Simulation summary

SiICH3* dissociation to CH3* + SiI* on Si-terminated MoSi2(112) (tetragonal phase) / r²SCAN+rVV10//rev-vdW-DF2 (remark: the same calculation in rev-vdW-DF2 missed its lab check; the surface itself rearranges) / activation barrier from the adsorbed reactant: 1.23 eV
the reaction HCOOH* → HCO* + OH* on Ru(10-15) / rev-vdW-DF2 (remark: this method missed its lab check) / activation barrier from the adsorbed reactant: 0.44 eV / energy of the transition state relative to the gas-phase reactant: -0.87 eV
N2* -> 2 N* on Si-terminated TaSi2(10-12) / r²SCAN+rVV10//rev-vdW-DF2 (remark: the same calculation in rev-vdW-DF2 missed its lab check) / activation barrier from the adsorbed reactant: 1.12 eV / energy of the transition state relative to the gas-phase reactant: 0.71 eV
elementary step CHC* + * → C2* + H* on tetragonal WSi2(112) with Si termination / optB88-vdW//rev-vdW-DF2 (remark: the same calculation in rev-vdW-DF2 missed its lab check; a much lower path may exist) / activation barrier from the adsorbed reactant: 1.89 eV
scission of chemisorbed SiO into O and Si adatoms on Si-terminated Mo3Si(110) / rev-vdW-DF2 (remark: this method missed its lab check) / activation barrier from the adsorbed reactant: 0.72 eV / energy of the transition state relative to the gas-phase reactant: -1.97 eV
the reaction Si(CH3)2* → SiCH3* + CH3* on Ni(111) / optB88-vdW//rev-vdW-DF2 (remark: the same calculation in rev-vdW-DF2 missed its lab check) / activation barrier from the adsorbed reactant: 0.54 eV
dissociation step *Ir(CH2CHCH2)(CO) → *Ir(CH2CHCH2) + *CO on the (111) facet of Ir / optB88-vdW//rev-vdW-DF2 (remark: the same calculation in rev-vdW-DF2 missed its lab check) / activation barrier from the adsorbed reactant: 0.19 eV
H-transfer step from adsorbed MoH(CO)2 to the Mo(110) surface, MoH(CO)2* → Mo(CO)2* + H* / RPBE//rev-vdW-DF2 / activation barrier from the adsorbed reactant: 0.29 eV
the reaction CH3N* → CH3* + N* on Cu(111) / rev-vdW-DF2 (remark: this method missed its lab check) / activation barrier from the adsorbed reactant: 2.13 eV
reaction Ti(CH3NCH2)(N(CH3)2)* → Ti(N(CH3)2)* + CH3NCH2* on Al-terminated γ-TiAl(110) / r²SCAN+rVV10//rev-vdW-DF2 (remark: the same calculation in rev-vdW-DF2 missed its lab check; the energy of spin polarization is rev-vdW-DF2's; the slab's lower magnetic state isn't used) / activation barrier from the adsorbed reactant: 1.97 eV
dissociation step *Pt(CH2)(CH3) → *Pt(CH3) + *CH2 on the (111) facet of Pt / RPBE//rev-vdW-DF2 / activation barrier from the adsorbed reactant: 0.86 eV
Cl-transfer step from adsorbed BH2Cl to the W(110) surface, BH2Cl* → BH2* + Cl* / optB88-vdW//rev-vdW-DF2 (remark: the same calculation in rev-vdW-DF2 missed its lab check) / activation barrier from the adsorbed reactant: 0.17 eV / energy of the transition state relative to the gas-phase reactant: -2.53 eV